GaAlSb2 in P-4m2, interstitial Zn, an ordered alloy
functional: r2SCAN+rVV10
remark: this charge state isn't settled
Bader charge of the Zn atom (defect charge +2): 0.25 e
Bader charge of the Zn atom (defect charge 0): -0.12 e

InAlP2 in P-4m2, Zn on Al's site
functional: DFT (r2SCAN)
Bader charge of the Zn atom (defect charge 0): 0.69 e
Bader charge of the Zn atom (defect charge -1): 0.69 e